According to HSE06 on r²SCAN geometries, an O atom (bonded to 3 In; 3.89 Å from the defect) at interstitial H (charge -1; as a hydroxyl; nearest metals Ga at 2.4 Å, In at 2.5 Å, Zn at 2.7 Å, In at 2.9 Å and In at 3.0 Å) in amorphous InGaZnO4 of low density (4.75 g/cm³) (remark: such values missed their lab check; a learned potential made the glass; metals trap two of the electrons, and in HSE06 such forms are almost never as stable as charge +1) has a quadrupole coupling C_Q of ¹⁷O of 4.54 MHz. According to r²SCAN+rVV10, the reaction P (adatom) + As (top layer) → P (top layer) + As (adatom) (an adatom's exchange into the top layer) on clean (110) surface of GaAs (slab model with a 1.35 nm² lateral cell) has a zero-point correction to the activation barrier of -0.01 eV and a zero-point correction to the reaction energy of 0.01 eV. At the B3LYP-D4/C-PCM level, the third intermediate in the aqueous cleavage of the Si-N bond of Si(NH2)3-NHSiH3 (a cluster model of silicon nitride) by water (helped by NH4⁺) (3 further explicit waters, etchant at 1 mol/L, associative path; at this point: adduct) shows a Si-N distance (bond to the leaving group) of 1.748 Å, a Si-O distance (new bond) of 1.614 Å and an angle between the new bond and the bond to the leaving group of 117 degrees. At the r2SCAN meta-GGA level, ZrBe5 (P6/mmm) (structure optimized with r2SCAN) shows a ballistic conductance per area (across the (0001) plane) of 0.364 ×10¹⁵ S/m², a ballistic conductance per area (across the (10-10) plane) of 0.386 ×10¹⁵ S/m², a ballistic conductance per area (across the (11-20) plane) of 0.384 ×10¹⁵ S/m² and a ballistic conductance per area (across the (10-11) plane) of 0.385 ×10¹⁵ S/m².